1. Cu2FeF9 (No. 164): r2SCAN+U formation energy -1.90 eV per atom
2. Sc2TaAg (No. 123): r²SCAN formation energy -0.04 eV per atom
3. CrRh9Pt2 (P4/mmm): r²SCAN formation energy -0.07 eV per atom
4. Na3ZnH5 (I4/mcm): r²SCAN formation energy -0.24 eV per atom
5. Pd7InS2 (No. 139): r²SCAN formation energy -0.31 eV per atom
6. PdCu2 (No. 139): r²SCAN formation energy -0.10 eV per atom
7. ZnH4C4O4 (C2/c): r²SCAN formation energy -0.81 eV per atom
8. C2H6Se2 (No. 43): r2SCAN+rVV10 formation energy -0.10 eV per atom
9. CoMn3O8 (No. 186): r2SCAN+U formation energy -1.54 eV per atom
10. Ca2Ni3RhSn4 (No. 115): r²SCAN formation energy -0.46 eV per atom
11. Ba3Sr2Ca8 (No. 12): r²SCAN formation energy 0.08 eV per atom
12. Rb3Tl3GeI8 (R-3m): r2SCAN+rVV10 formation energy -1.00 eV per atom